DFT results

K₂PbGe₂Te₄ [C2/m] | r2SCAN | mean distance from the K site to its 14 nearest neighbours 3.930 Å